DFT results

DFT-r2SCAN gives θ-CuAl$_2$ with Mn substituted on Al sites at the (101)[010] symmetric tilt grain boundary (Al-site substitution at the loosest site, GB area per solute 0.92 nm²) (remark: not checked against measurements; a lower structure of the clean boundary exists) an E$_{seg}$ relative to a substitutional site in bulk CuAl$_2$ (negative if bound) of -0.03 eV.